Simulation summary

WC gives Cd2HgSeTe2 [P3m1, #156] (remark: doubtful: it includes the strain energy of another functional's geometry) a formation energy of -0.33 eV atom⁻¹.